Simulation summary

HSE06 on r²SCAN geometries run on amorphous indium gallium zinc oxide with an atomic ratio of In:Ga:Zn = 4:1:1, O atom (bonded to 1 In, 1 Ga and 2 Zn; 2.82 Å from the defect) at an O vacancy holding one H (charge -1; as H on metal; the missing O was bonded to 2 In, 1 Ga and 1 Zn; nearest metals Zn at 1.8 Å, In at 1.8 Å, Zn at 2.5 Å, In at 2.7 Å and In at 3.5 Å) (remark: such values missed their lab check; a learned potential made the glass; it may ionize in a larger cell; metals trap two of the electrons, and in HSE06 such forms are almost never as stable as charge +1) finished: electric quadrupole coupling constant C_Q of the O-17 nucleus = 3.56 MHz
PW6B95-D3(BJ)//ωB97X-D3(BJ) run on gas-phase reaction MoOF4 + Si(OSiH3)3 → MoOF3 + SiF(OSiH3)3, second reactant: a molecular model of an E′ centre, which is a threefold Si with an unpaired electron; surface modeled: silica (remark: not checked against measurements) finished: heat of reaction ΔH at 298 K = -258.7 kJ mol⁻¹
TASK on r²SCAN geometries run on rhombohedral InGaZnO4 (R3m) with Ti substituting for 11.1% of the Ga (1.4×10²¹ dopants per cm³), crystal with Ga and Zn in separate layers, periodic array of neutral dopants, at the undoped r2SCAN lattice, no spin-orbit coupling (remark: the same calculation in HSE06 missed its lab check; dopant states pin the Fermi level, so the carrier count is an estimate) finished: calculated doping-induced change in the separation of the host-like conduction and valence band edges = 0.117 eV
DFT-HSE06 run on alpha-quartz silica (space group P3221, trigonal), Pd replacing Si, in its lowest form at each charge (remark: not checked against measurements) finished: relaxation volume in charge state +1 with the Fermi level at the valence band maximum = -3.8 Å^3, relaxation volume of the defect with charge +1, electron chemical potential at the CBM = 13.1 Å^3
rev-vdW-DF2//r²SCAN+rVV10 run on α-AlF3(11-20), reaction Al* + F* + Al(CH3)3(g) → Al(CH3)* + AlF(CH3)2(g) at a top Al atom (originally bonded to 5 F), 1.39 nm² cell (remark: not checked against measurements) finished: ΔE of ligand uptake = -0.35 eV
LAK ΔSCF on r²SCAN geometries run on amorphous indium gallium zinc oxide with an atomic ratio of In:Ga:Zn = 1:1:2, O atom (neighbours Zn at 1.83 Å (which has 3 O), Ga at 1.85 Å (4 O), Zn at 1.95 Å (5 O); 3.5 Å from the defect) at an O vacancy holding one H (charge +1; as H on metal; the missing O was bonded to 1 Ga and 2 Zn; nearest metals Ga at 1.8 Å, Zn at 2.0 Å, Zn at 2.5 Å, Zn at 3.5 Å and Zn at 3.7 Å) (remark: not checked against measurements; a learned potential made the glass; without the cell's charged background, about 0.2 eV higher per unit of positive charge) finished: EB(O 1s) − ⟨EB(O 1s, defect-free film)⟩ = -0.13 eV
PBEsol on r²SCAN geometries run on an extra Ga atom in hydrogenated amorphous silicon carbonitride (SiCN:H) with 39% H, mean over cells' lowest sites (remark: not checked against measurements; the glass is a bond-switching model; inside a band) finished: (3+/+) thermodynamic transition level above the valence band edge = -0.45 eV
DLPNO-CCSD(T)/CBS//B3LYP-D4 plus ωB97M-V/SMD solvation run on the aqueous oxidation of the Si-As bond of SiH2(OH)-AsH2 (a cluster model of arsenic-doped silicon) by HO2⁻, 3 further explicit waters, etchant at 1 mol/L, multistep oxidation (remark: this method missed its lab check; the change with temperature is unreliable) finished: log10(k_Eyring/s⁻¹) per bond at 80 °C with 1 mol/L etchant = 7.1
LAK + defect scattering theory run on CuAl (space group C2/m, monoclinic), vacant Al site, the 4i Al site whose nearest neighbor is Cu at 2.50 Å, cell with β = 125° (remark: not checked against measurements) finished: orientationally averaged specific residual resistivity (dilute limit) = 9.57 μΩ cm per at.%
r²SCAN on HSE06 geometries run on 3C-silicon carbide (space group F-43m, cubic), vacant Si site, 3C polytype, charge -1, spin 3/2, about Td symmetry, nucleus: Si with 4 C at 1.89 Å, 3.46 Å from the atom with the most spin, mean of 12 alike (remark: the isotropic part lacks core polarization) finished: isotropic ²⁹Si hyperfine parameter A_iso = 0.47 MHz, ²⁹Si anisotropic HFCC A_aniso (A∥ = A_iso + 2A_aniso) = -0.16 MHz
HSE06 on r²SCAN geometries run on amorphous In-Ga oxide (In:Ga = 1:1), O atom (bonded to 3 In and 1 Ga; 2.89 Å from the defect) at an O vacancy holding one H (charge +1; as H on metal; the missing O was bonded to 4 In; nearest metals In at 2.2 Å, In at 2.3 Å, In at 2.4 Å, In at 2.5 Å and In at 3.7 Å) (remark: such values missed their lab check; a learned potential made the glass) finished: electric quadrupole coupling constant C_Q of the O-17 nucleus = 2.80 MHz
LAK on r²SCAN geometries run on amorphous indium gallium zinc oxide with an atomic ratio of In:Ga:Zn = 4:2:3, O atom (bonded to 3 In and 1 Zn; 3.03 Å from the defect) at an O vacancy holding one H (charge +1; as H on metal; the missing O was bonded to 3 In and 1 Zn; nearest metals In at 1.9 Å, Zn at 2.0 Å, In at 2.5 Å, In at 3.1 Å and Zn at 3.5 Å) (remark: such values missed their lab check; a learned potential made the glass) finished: electric quadrupole coupling constant C_Q of the O-17 nucleus = -3.35 MHz